Relaxed structures from a DFT study of the etch step (*Si)GeCl3 + *Ge-Cl → *Si + *Ge + GeCl4(g) (GeCl4 leaving, with a neighbour's Cl; once the site has reacted with 2 Cl2) on Si0.5Ge0.5(100)-(2×1), with one Cl on each dimer atom

They can include metastable forms, forms that only their symmetry keeps from distorting, and reference structures, such as a clean host or a free molecule. Many lattices were held, and may come from another functional. Learned potentials proposed many of the starting structures, and made any amorphous part.

A slab (12 Cl, 28 Ge, 16 H and 28 Si atoms), relaxed in r2SCAN+rVV10 with the first 32 atoms held:
84
Lattice="11.0667 0 0 0 11.0667 0 0 0 27.5" pbc="T T F"
H 3.596 0.844 6.008
H 9.13 0.837 6.005
H 4.705 1.918 6.013
H 10.255 1.961 6.027
H 0.814 3.578 6.035
H 6.37 3.603 6.013
H 1.926 4.693 6.019
H 7.489 4.716 6.039
H 9.122 6.337 6.039
H 3.593 6.367 6
H 4.722 7.495 6.027
H 10.248 7.492 6.04
H 0.82 9.111 6.042
H 6.348 9.117 6.04
H 1.931 10.231 6.012
H 7.464 10.232 6.009
Ge 2.767 0 6.954
Ge 8.3 0 6.954
Si 0 2.767 6.954
Ge 5.533 2.767 6.954
Ge 2.767 5.533 6.954
Si 8.3 5.533 6.954
Si 0 8.3 6.954
Si 5.533 8.3 6.954
Si 1.383 1.383 8.337
Ge 6.917 1.383 8.337
Si 4.15 4.15 8.337
Ge 9.683 4.15 8.337
Si 1.383 6.917 8.337
Si 6.917 6.917 8.337
Ge 4.15 9.683 8.337
Ge 9.683 9.683 8.337
Si 2.729 2.786 9.651
Si 0.039 5.53 9.694
Ge 5.533 5.534 9.722
Ge 2.753 8.281 9.739
Si 8.285 8.29 9.697
Si 5.542 11.051 9.713
Ge 11.059 0.047 9.765
Ge 8.324 2.748 9.788
Ge 4.109 1.38 11.009
Si 1.331 4.09 11.05
Si 6.934 4.173 11.074
Ge 9.709 6.92 11.061
Si 1.413 9.717 11.061
Ge 6.915 9.671 11.141
Si 9.696 1.395 11.231
Ge 4.154 6.921 11.217
Ge 5.545 2.766 12.39
Si 8.265 5.56 12.392
Si 2.748 11.048 12.408
Si 0.008 2.786 12.546
Ge 2.709 5.397 12.498
Ge 0.072 8.377 12.471
Si 5.542 8.336 12.612
Ge 8.323 11.054 12.645
Si 1.416 1.345 13.797
Si 6.954 6.886 13.844
Si 4.146 9.803 13.795
Ge 4.182 4.09 13.919
Ge 9.582 4.199 13.883
Ge 1.271 6.761 13.89
Ge 6.808 1.407 13.991
Si 9.772 9.64 13.956
Ge 3.243 2.184 15.129
Si 5.946 5.175 15.092
Ge 8.802 7.779 15.136
Si 4.964 0.425 15.163
Ge 7.635 3.395 15.187
Si 10.488 5.979 15.182
Si 0.111 11.054 15.188
Cl 2.844 7.417 15.324
Cl 9.991 1.192 16.337
Cl 1.366 10.082 16.479
Cl 5.456 5.748 16.993
Cl 2.655 2.709 17.145
Cl 10.983 5.408 17.081
Cl 5.453 10.976 17.076
Cl 8.284 8.32 17.167
Cl 7.874 3.233 17.342
Ge 2.322 7.125 18.713
Cl 4.03 8.407 19.065
Cl 0.598 8.122 19.55
Cl 2.631 5.294 19.813

A slab (12 Cl, 28 Ge, 16 H and 28 Si atoms), relaxed in r2SCAN+rVV10 with the first 32 atoms held:
84
Lattice="11.0667 0 0 0 11.0667 0 0 0 27.5" pbc="T T F"
H 3.596 0.844 6.008
H 9.13 0.837 6.005
H 4.705 1.918 6.013
H 10.255 1.961 6.027
H 0.814 3.578 6.035
H 6.37 3.603 6.013
H 1.926 4.693 6.019
H 7.489 4.716 6.039
H 9.122 6.337 6.039
H 3.593 6.367 6
H 4.722 7.495 6.027
H 10.248 7.492 6.04
H 0.82 9.111 6.042
H 6.348 9.117 6.04
H 1.931 10.231 6.012
H 7.464 10.232 6.009
Ge 2.767 0 6.954
Ge 8.3 0 6.954
Si 0 2.767 6.954
Ge 5.533 2.767 6.954
Ge 2.767 5.533 6.954
Si 8.3 5.533 6.954
Si 0 8.3 6.954
Si 5.533 8.3 6.954
Si 1.383 1.383 8.337
Ge 6.917 1.383 8.337
Si 4.15 4.15 8.337
Ge 9.683 4.15 8.337
Si 1.383 6.917 8.337
Si 6.917 6.917 8.337
Ge 4.15 9.683 8.337
Ge 9.683 9.683 8.337
Ge 11.042 0.07 9.743
Si 2.728 2.796 9.684
Si 0.05 5.527 9.697
Ge 5.56 5.507 9.715
Ge 2.764 8.268 9.736
Si 8.266 8.294 9.698
Si 5.534 11.053 9.714
Ge 8.32 2.752 9.785
Ge 4.104 1.358 11.037
Ge 9.692 6.905 11.03
Si 1.379 9.719 10.996
Si 1.367 4.151 11.109
Si 6.944 4.152 11.109
Ge 6.882 9.667 11.149
Si 9.694 1.422 11.224
Ge 4.194 6.88 11.19
Ge 5.528 2.755 12.429
Si 8.307 5.541 12.412
Ge 0.053 8.37 12.392
Si 2.721 10.975 12.393
Si 0.029 2.81 12.539
Ge 8.291 0.008 12.602
Ge 2.737 5.507 12.604
Si 5.517 8.289 12.625
Si 1.415 1.326 13.753
Si 3.835 9.46 13.833
Ge 9.735 4.295 13.926
Si 6.988 6.865 13.854
Ge 1.616 7.263 13.919
Si 9.746 9.658 13.852
Ge 6.749 1.322 14.001
Ge 4.194 4.093 13.992
Si 4.821 0.211 15.125
Ge 3.231 2.119 15.114
Si 6.054 5.114 15.118
Si 10.752 6.209 15.146
Ge 8.861 7.813 15.088
Si 0.085 11.032 15.103
Ge 7.738 3.329 15.174
Cl 10.026 1.135 16.337
Cl 1.301 9.938 16.342
Cl 3.053 7.376 16.96
Cl 2.587 2.566 17.14
Cl 5.804 5.639 17.08
Cl 11.03 5.624 17.092
Cl 8.355 8.421 17.113
Cl 5.3 10.815 17.063
Cl 7.918 3.103 17.335
Ge 3.068 7.264 19.088
Cl 2.824 5.256 19.69
Cl 4.917 8.018 19.781
Cl 1.478 8.446 19.822

A slab (8 Cl, 27 Ge, 16 H and 28 Si atoms), relaxed in r2SCAN+rVV10 with the first 32 atoms held:
79
Lattice="11.0667 0 0 0 11.0667 0 0 0 27.5" pbc="T T F"
H 3.596 0.844 6.008
H 9.13 0.837 6.005
H 4.705 1.918 6.013
H 10.255 1.961 6.027
H 0.814 3.578 6.035
H 6.37 3.603 6.013
H 1.926 4.693 6.019
H 7.489 4.716 6.039
H 9.122 6.337 6.039
H 3.593 6.367 6
H 4.722 7.495 6.027
H 10.248 7.492 6.04
H 0.82 9.111 6.042
H 6.348 9.117 6.04
H 1.931 10.231 6.012
H 7.464 10.232 6.009
Ge 2.767 0 6.954
Ge 8.3 0 6.954
Si 0 2.767 6.954
Ge 5.533 2.767 6.954
Ge 2.767 5.533 6.954
Si 8.3 5.533 6.954
Si 0 8.3 6.954
Si 5.533 8.3 6.954
Si 1.383 1.383 8.337
Ge 6.917 1.383 8.337
Si 4.15 4.15 8.337
Ge 9.683 4.15 8.337
Si 1.383 6.917 8.337
Si 6.917 6.917 8.337
Ge 4.15 9.683 8.337
Ge 9.683 9.683 8.337
Ge 11.039 0.073 9.743
Si 2.725 2.796 9.688
Si 0.048 5.524 9.697
Ge 5.564 5.505 9.711
Ge 2.763 8.271 9.737
Si 8.268 8.295 9.703
Si 5.535 11.05 9.713
Ge 8.324 2.75 9.783
Ge 4.1 1.349 11.034
Ge 9.696 6.906 11.034
Si 1.374 9.722 10.996
Si 1.354 4.143 11.114
Si 6.95 4.149 11.103
Si 9.692 1.424 11.229
Ge 4.196 6.88 11.182
Ge 6.885 9.674 11.155
Ge 5.536 2.742 12.41
Si 8.309 5.538 12.411
Ge 0.061 8.369 12.399
Si 2.711 10.975 12.399
Ge 8.294 0.017 12.617
Si 0.018 2.802 12.562
Ge 2.725 5.513 12.582
Si 5.519 8.292 12.617
Si 1.405 1.312 13.781
Si 6.989 6.87 13.842
Si 3.841 9.463 13.83
Ge 4.182 4.08 13.934
Ge 9.727 4.306 13.945
Ge 1.645 7.277 13.921
Si 9.752 9.658 13.862
Ge 6.75 1.343 14.017
Si 4.821 0.221 15.127
Ge 3.232 2.127 15.109
Si 5.976 5.155 15.088
Si 10.78 6.223 15.141
Ge 8.866 7.806 15.085
Si 0.095 10.999 15.148
Ge 7.697 3.39 15.204
Cl 10.027 1.099 16.386
Cl 1.309 9.859 16.371
Cl 5.411 5.795 16.953
Cl 2.605 2.574 17.139
Cl 0.078 5.685 17.083
Cl 8.349 8.374 17.117
Cl 5.308 10.843 17.066
Cl 7.9 3.225 17.365
